Calculated properties

Cd2InBiO6 (space group R3, No. 146) by GW (G₀W₀@r2SCAN) -> theoretical band gap 1.18 eV
RuPb2 (space group P4/mmm, No. 123) by PBEsol -> theoretical band gap 0.00 eV
Lu2CCl2 (space group R-3m, No. 166), P = 3 GPa by rev-vdW-DF2 -> theoretical band gap 0.80 eV
Zn2HgTe3 (space group P1) by HSE06 -> theoretical band gap 0.67 eV
C3H5N9 (space group P-1, No. 2), biaxially strained by -1.5% in the (001) plane by evGW0@r2SCAN -> theoretical band gap 6.78 eV
Mo3Rh4Co (space group Cmm2) by WC -> theoretical band gap 0.00 eV
Li2TeCl6 (space group P-31m), +4.5% uniaxial strain along [1-100] by HSE06+D3 -> theoretical band gap 3.49 eV
Hg2ZnTe3 (space group I4/mmm, No. 139) by HSE06 -> theoretical band gap 0.00 eV
ZnWSe4 (space group C2/c, No. 15) by rev-vdW-DF2 -> theoretical band gap 0.00 eV
Al3In3P2N3Sb (space group Pmm2, No. 25), biaxially strained by +0.5% in the (100) plane by MVS -> theoretical band gap 0.00 eV
AlSc2InN4 (space group P2/m) by B3LYP -> theoretical band gap 3.04 eV
Ca2NiN2 (space group C2/m, No. 12), under uniaxial strain of -0.5% in the [010] direction by HSE06 (remark: doubtful) -> theoretical band gap 0.66 eV